DFT results

The reaction Hf(NMe2)4 → C8H23HfN4* + H* (by C-H scission, on the surface's metal atoms; Hf(NMe2)4 = tetrakis(dimethylamido)hafnium) at a full inhibitor layer of butanethiol (bound by BuSH → C4H9S* + ½ H2; 5.6 per nm²), less one molecule per cell, on bare TiN(100) (1.78 nm² cell, gas at 10 Pa) was studied in transition-state theory on rev-vdW-DF2//r2SCAN+rVV10 (remark: not checked against measurements; from a constrained structure, not a true saddle; its electronic state is in doubt; the reference layer relaxed to a lower form; with estimated vibrations), where its log10 of the rate constant of the reaction from the adsorbed state in s⁻¹ (250 °C) equals -25.2.

Within LAK on r2SCAN geometries, an In atom (bonded to 6 O; 3.66 Å from the defect) at an O vacancy holding one H (charge +1; as H on metal; the missing O was bonded to 1 In and 2 Ga; nearest metals Ga at 1.7 Å, In at 2.0 Å, Ga at 2.8 Å, Ga at 2.9 Å and Ga at 3.3 Å) in amorphous oxide with a metal composition of In:Ga:Zn = 2:3:1 (remark: such values missed their lab check, which had only other elements; a learned potential made the glass) is found to have a quadrupole coupling C_Q of ¹¹⁵In of 348 MHz.

the reaction TaI5(g) + 14 AlH(CH3)2(g) → Al3Ta(s) + 15/2 Al(CH3)3(g) + 2 Al(CH3)2I(g) + 3/2 Al(CH3)I2(g) + 7 H2(g) was studied in ωB97M(2) with measured sublimation enthalpies and rev-vdW-DF2's formation energy of the solid (remark: the same calculation in ωB97M-V missed its lab check), where its reaction enthalpy at 298 K equals -9.05 eV.

the ionizing electron–Sc(SH)3 collision producing Sc(SH)2 + SH⁺ + 2e in the gas phase was studied in ωB97M-V//ωB97X-D3(BJ) (remark: not checked against measurements), where its thermochemical threshold energy at 0 K equals 14.25 eV.

Within r2SCAN+rVV10, the band of the umbrella of SiH3 bonded to Si (one mode per cell) at the reacting site after the step SiH4(g) → SiH3* + H* (at the two atoms of one dimer (bare Si and bare Si)) on clean Si0.25Ge0.75(001)-2×1 (slab model with a cell area of 2.5 nm²) (remark: the product may have lower forms) is found to have a harmonic wavenumber of 857 cm-1 and a harmonic wavenumber with D in place of H of 639 cm-1.

Within CCSD(T)//ωB97X-D3(BJ), the gas-phase dissociative electron attachment e⁻ + CH2FBr → CH2Br + F⁻ (remark: not checked against measurements) is found to have a thermochemical threshold energy at 0 K of 1.30 eV.

Si–N bond cleavage in Si(NH2)3-NHSiH3 (silicon nitride cluster model) via acid hydrolysis with aqueous H3O⁺ (3 additional explicit water molecules, 1 M etchant, associative mechanism) was studied in LC-ωPBE-D3(BJ)/SMD//B3LYP-D4 (remark: this method missed its lab check; the change with temperature is unreliable; probably overstates the barrier, as another protonated group would leave first; another path, with a much lower barrier, may be taken instead; ωB97M-V's Si-N barriers are far below those from measured etch rates), where its log10 of the Eyring rate per bond in s⁻¹ (80 °C, 1 mol/L of etchant) equals 4.3 and its log10 of the Eyring rate per bond in s⁻¹ (160 °C, 1 mol/L of etchant) equals 5.7.

the reaction AlI2* → AlI* + I* on Mo(321) was studied in harmonic transition-state theory on rev-vdW-DF2 (remark: this method missed its lab check on barriers; no saddle, as the path falls straight to the products), where its log10 of the backward rate constant in s⁻¹ (300 °C, per site at unit coverages) equals -2.4.

Nitrogen at an interstitial site in m-HfO2 (charge -1, at a 3-fold site of O, C1 symmetry, local vibrational mode: the only one, mainly a stretch of O-N) was studied in PBEsol at r2SCAN's lattice (remark: its lab check passed, but had no case like this; the structure may be metastable in r2SCAN), where its harmonic wavenumber equals 886 cm-1.

Within PBE0-D3(BJ) on r2SCAN+rVV10 geometries, the reaction P-O + H2O → P-OH + H-O of one molecule with one P-O bond in borophosphosilicate glass with three B and two P to 14 Si (modelled as Si28B6P4O75) (lowest found in a search over such bonds) (remark: barely checked against measurements; the glass is a bond-switching model; probably about 0.2 eV too low, to judge by coupled cluster on molecules; a higher saddle may lie on the way; the H passes by way of another atom) is found to have a transition-state energy (relative to the free gas and the empty glass) of 0.78 eV.

Within r2SCAN ΔSCF on r2SCAN+rVV10 geometries, a B atom (in B2H5; bonded to 3 H and B, and to 2 Ru of the surface; one of 2 alike) of reacted B2H6 (split into B2H5 (on Ru) and H (on Ru)) on Ru(0001), with a quarter layer of O in hcp hollows (2×2) (coverage 0.99 per nm²) (remark: not checked against measurements; other products may be lower) is found to have a core-level B 1s binding-energy shift (relative to B bonded to 4 H and B in gaseous B2H6, after adding the adsorbate-free surface's work function) of -2.92 eV, an initial-state part of the B 1s shift (relative to B bonded to 4 H and B in gaseous B2H6, after adding the adsorbate-free surface's work function) of 0.74 eV and a final-state (screening) part of the B 1s shift (relative to B bonded to 4 H and B in gaseous B2H6, after adding the adsorbate-free surface's work function) of -3.66 eV.

Within B3LYP-D4/C-PCM with no outer waters, [WO2F3(OH)]²⁻(aq) (geometry: distorted octahedral, multiplicity: 1) is found to have a shortest bond length from W to F of 1.974 Å, a longest bond length from W to F of 2.060 Å, a shortest bond length from W to oxo of 1.755 Å, a longest bond length from W to oxo of 1.761 Å and a bond length from W to hydroxide of 1.965 Å.

Within PBE0-D3(BJ)//ωB97X-D3(BJ), the gas-phase ion-pair formation e⁻ + Hnacnac → CH3NHCCHC(CH3)NCH3⁺ + CH3⁻ + e⁻ (parent molecule: N,N'-dimethyl-2,4-pentanediimine (enamine)) (remark: not checked against measurements) is found to have a thermochemical threshold energy at 0 K of 10.25 eV.

An O atom (bonded to 1 In and 3 Zn; 2.77 Å from the defect) at an O vacancy holding one H (charge -1; as H on metal; the missing O was bonded to 1 In, 1 Ga and 1 Zn; nearest metals Zn at 1.8 Å, In at 2.4 Å, Ga at 2.8 Å, In at 2.9 Å and Zn at 3.0 Å) in low-density amorphous InGaZnO4 (5.53 g/cm³) was studied in HSE06 on r2SCAN geometries (remark: such values missed their lab check; a learned potential made the glass; metals trap two of the electrons, and in HSE06 such forms are almost never as stable as charge +1; includes a lasting rearrangement of the glass), where its quadrupole coupling C_Q of ¹⁷O equals 1.70 MHz.

Within rev-vdW-DF2, CH3CH2CH2CH3_ads → CH3CH2CH2CH2_ads + H_ads on aluminum-terminated theta-phase CuAl2(001) (remark: this method missed its lab check) is found to have an activation barrier from the adsorbed reactant of 1.44 eV and an energy of the transition state relative to the gas-phase reactant of 1.08 eV.

MoO2Cl2 adsorbed on a full inhibitor layer of (dimethylamino)trimethylsilane (bound by SiMe3(NMe2) + H* → SiC3H9* + C2H7N; 2.5 per nm²) on (101) surface of α-cristobalite SiO2 with 4.9 single Si-OH groups per nm² (1.63 nm² periodic slab model) was studied in r2SCAN+rVV10 (remark: not checked against measurements), where its molecular adsorption energy (negative if bound) equals -0.41 eV.

Within r2SCAN-D4//PBE0-D3(BJ), the gas-phase reaction SiI2(CH3)2 → SiI2CH2 + CH4 (remark: not checked against measurements) is found to have a reaction enthalpy at 298 K of 232.4 kJ/mol.

rhombohedral HfNi3 in R-3m (relaxed using the r2SCAN functional) was studied in LAK, where its ballistic conductance per area (across the (0001) plane) equals 0.225 ×10¹⁵ S/m², its ballistic conductance per area (across the (10-10) plane) equals 0.126 ×10¹⁵ S/m², its ballistic conductance per area (across the (11-20) plane) equals 0.123 ×10¹⁵ S/m² and its ballistic conductance per area (across the (10-11) plane) equals 0.131 ×10¹⁵ S/m².

gaseous RuO2I2 (name: diiododioxoruthenium) was studied in ωB97M-V//ωB97X-D3(BJ), where its change in the cation's energy on relaxing from the neutral's geometry (the cation is rearranged) equals -0.37 eV and its change in the anion's energy on relaxing from the neutral's geometry equals -0.42 eV.

Within ωB97M-V//ωB97X-D3(BJ), the gas-phase dissociation InMe2(CH2SiMe3) → InMe2 + CH2SiMe3 (remark: not checked against measurements) is found to have a bond dissociation energy at 0 K of 2.81 eV.

the gas-phase dissociative electron attachment e⁻ + SnH2Me2 → SnHMe2 + H⁻ was studied in r2SCAN-D4//ωB97X-D3(BJ) (remark: not checked against measurements), where its thermochemical threshold energy at 0 K equals 2.44 eV.

A surface Ir atom (bonded to 9 Ir, and to O of the adsorbate; level with the adsorbate-free surface's top heavy atom) beside intact adsorbed iPrOH on adsorbate-free Ir(111) (0.98 nm⁻² coverage) was studied in PBEsol ΔSCF on r2SCAN+rVV10 geometries, where its core-level Ir 4f7/2 binding energy (from the Fermi level, calibrated to one measured line) equals 60.65 eV and its core-level Ir 4f7/2 binding-energy shift (relative to the substrate's own line) equals -0.16 eV.

the splitting of surface-bound SiH2N(C(CH3)(NCH3))(CH3) into surface-bound SiHN(C(CH3)(NCH3))(CH3) and one hydrogen adatom on the NiSi(111) face terminated by both nickel and silicon was studied in r2SCAN+rVV10//rev-vdW-DF2 (remark: not checked against measurements; the surface itself rearranges), where its reaction energy (each species adsorbed separately) equals -0.41 eV.

Within r2SCAN-D4//ωB97X-D3(BJ), the gas-phase dissociative ionization e⁻ + MoCp2H → MoCp2 + H⁺ + 2 e⁻ (remark: not checked against measurements) is found to have a thermochemical threshold energy at 0 K of 16.27 eV.